Simulation summary

According to r2SCAN, hexagonal Ti3Ir2NiAl3 (P-62m) ((0001) in-plane biaxial strain of +1.5%) has a lattice constant a of 7.218 Å, a lattice constant c of 2.982 Å, a density of 8.239 g/cm³, a mean distance to the nearest neighbour of 2.566 Å, a shortest distance from Al to its first shell of neighbours of 2.424 Å and a longest distance from Al to its first shell of neighbours of 2.424 Å.

At the r2SCAN level, orthorhombic YAlO3 (Pnma) (at 9 gigapascals) shows a lattice constant a of 5.239 Å, a lattice constant b of 7.288 Å, a lattice constant c of 5.123 Å, a density of 5.566 g/cm³, a mean distance to the nearest neighbour of 1.946 Å and a shortest distance from Y to its first shell of neighbours of 2.230 Å. As measured, YAlO3 (orthorhombic perovskite, Pnma) at ambient pressure has a density of 5.35 g/cm³. As measured, YAlO3 (perovskite, Pnma) has a = 3.68 Å (pseudocubic one-formula cell, on the paper's own axes).

At the r2SCAN level, tetragonal Pd2Au (I4/mmm) shows a lattice constant a of 2.815 Å, a lattice constant c of 11.93 Å, a density of 14.40 g/cm³ and a mean distance to the nearest neighbour of 2.780 Å.

According to r2SCAN, BaCaAgBi (F-43m) has a lattice constant a of 8.056 Å, a density of 6.278 g/cm³ and a mean distance to the nearest neighbour of 3.489 Å.

According to r2SCAN, tetragonal Co2FeAl (P4/mmm) has a lattice constant a of 3.985 Å, a lattice constant c of 2.863 Å, a density of 7.331 g/cm³ and a mean distance to the nearest neighbour of 2.453 Å.

According to r2SCAN, rhombohedral ZnInAsSe (R3m) has a lattice constant a of 4.192 Å, a lattice constant c of 20.37 Å, a density of 5.369 g/cm³ and a mean distance to the nearest neighbour of 2.497 Å.

According to r2SCAN, rhombohedral MoPd4 (R-3m) has a lattice constant a of 2.764 Å, a lattice constant c of 33.96 Å, a density of 11.57 g/cm³ and a mean distance to the nearest neighbour of 2.740 Å.

According to PBEsol, ScAgO2 (P63/mmc) (-0.5% biaxial strain in the (0001) plane) has a lattice constant a of 3.173 Å, a lattice constant c of 12.33 Å, a density of 5.710 g/cm³, a mean distance to the nearest neighbour of 2.068 Å, a shortest distance from O to its first shell of neighbours of 2.057 Å and a longest distance from O to its first shell of neighbours of 2.099 Å.

According to r2SCAN, tetragonal MgYSc2O (P4/mmm) has a lattice constant a of 4.521 Å, a lattice constant c of 4.777 Å, a density of 3.727 g/cm³ and a mean distance to the nearest neighbour of 2.473 Å.

At the r2SCAN level, rhombohedral Pd2CuSn4 (R-3m) shows a lattice constant a of 4.304 Å, a lattice constant c of 27.22 Å, a density of 8.573 g/cm³, a mean distance to the nearest neighbour of 2.674 Å, a shortest distance from Pd to its first shell of neighbours of 2.594 Å and a longest distance from Pd to its first shell of neighbours of 2.859 Å.

According to PBEsol, monoclinic La2S2Po (C2/m) has a lattice constant a of 8.147 Å, a lattice constant b of 4.705 Å, a lattice constant c of 7.820 Å, a density of 6.104 g/cm³, a mean distance to the nearest neighbour of 2.938 Å and a mean distance from S to its 4 nearest neighbours of 2.820 Å.

According to r2SCAN, PdRuF6 (R-3) (+1% biaxial strain in the (0001) plane) has a lattice constant a of 5.081 Å, a lattice constant c of 14.06 Å, a density of 5.095 g/cm³, a mean distance to the nearest neighbour of 1.955 Å, a shortest distance from Pd to its first shell of neighbours of 2.159 Å and a longest distance from Pd to its first shell of neighbours of 2.159 Å.

At the r2SCAN level, tetragonal ordered Ir3Si0.5Ge0.5 (I-42m) (ε_[001] = +2.25%, uniaxial) shows a lattice constant a of 5.227 Å, a lattice constant c of 8.262 Å, a density of 18.45 g/cm³, a mean distance to the nearest neighbour of 2.497 Å, a shortest distance from Si to its first shell of neighbours of 2.449 Å and a longest distance from Si to its first shell of neighbours of 2.614 Å.

At the r2SCAN level, cubic NbCoNiAl (F-43m) shows a lattice constant a of 5.962 Å, a density of 7.443 g/cm³, a mean distance to the nearest neighbour of 2.582 Å, a shortest distance from Ni to its first shell of neighbours of 2.582 Å and a longest distance from Ni to its first shell of neighbours of 2.582 Å.

According to r2SCAN, ScTiAl6 (P-6m2) has a lattice constant a of 5.666 Å, a lattice constant c of 4.698 Å, a density of 3.238 g/cm³ and a mean distance to the nearest neighbour of 2.787 Å.

At the r2SCAN level, monoclinic TaNb3PN3 (Cm) shows a lattice constant a of 11.07 Å, a lattice constant b of 2.956 Å, a lattice constant c of 6.148 Å, a density of 9.131 g/cm³, a mean distance to the nearest neighbour of 2.270 Å and a β of the conventional cell of 105.7 °.

At the r2SCAN level, monoclinic ordered Cd0.6Zn0.4S0.2Te0.8 (Cm) shows a lattice constant a of 14.61 Å, a lattice constant b of 4.408 Å, a lattice constant c of 10.79 Å, a density of 5.539 g/cm³, a mean distance to the nearest neighbour of 2.607 Å and a β of the conventional cell of 119.4 °.

According to r2SCAN, orthorhombic ordered Sn0.5Ge0.25Si0.25O2 (Cmmm) has a lattice constant a of 6.346 Å, a lattice constant b of 6.480 Å, a lattice constant c of 6.004 Å, a density of 6.269 g/cm³ and a mean distance to the nearest neighbour of 1.860 Å.

At the r2SCAN level, tetragonal RuAl2 (I4/mmm) (ε_[110] = -2.25%, uniaxial) shows a lattice constant a of 3.091 Å, a lattice constant c of 8.518 Å, a density of 6.329 g/cm³, a mean distance to the nearest neighbour of 2.545 Å, a shortest distance from Ru to its first shell of neighbours of 2.545 Å and a longest distance from Ru to its first shell of neighbours of 3.091 Å. When unstrained RuAl2 (Fddd) is measured, the density is 6.206 g/cm³ (X-ray).

At the HSE06 level, monoclinic Cu2CdSiSTe3 (Cm) shows a lattice constant a of 8.437 Å, a lattice constant b of 8.523 Å, a lattice constant c of 7.053 Å, a density of 5.485 g/cm³, a mean distance to the nearest neighbour of 2.400 Å and a β of the conventional cell of 125.4 °.

At the r2SCAN level, rhombohedral ordered InP0.5As0.5 (R3m) ((0001) in-plane biaxial strain of +2%) shows a lattice constant a of 4.332 Å, a lattice constant c of 41.16 Å, a density of 4.997 g/cm³, a mean distance to the nearest neighbour of 2.602 Å, a shortest distance from In to its first shell of neighbours of 2.564 Å and a longest distance from In to its first shell of neighbours of 2.650 Å.

According to r2SCAN, CsLi2Cl2I (P21/m) has a lattice constant a of 7.652 Å, a lattice constant b of 6.045 Å, a lattice constant c of 8.586 Å, a density of 3.006 g/cm³, a mean distance to the nearest neighbour of 2.568 Å and a β of the conventional cell of 106.6 °.

According to r2SCAN, hexagonal BaCuP (P-6m2) has a lattice constant a of 4.176 Å, a lattice constant c of 4.611 Å, a density of 5.529 g/cm³ and a mean distance to the nearest neighbour of 2.719 Å.

According to HSE06, tetragonal ordered BaZr0.5Ti0.5N2 (P4mm) ((001) in-plane biaxial strain of -1.2%) has a lattice constant a of 3.998 Å, a lattice constant c of 8.406 Å, a density of 5.807 g/cm³, a mean distance to the nearest neighbour of 2.178 Å, a shortest distance from Ba to its first shell of neighbours of 2.820 Å and a longest distance from Ba to its first shell of neighbours of 3.437 Å.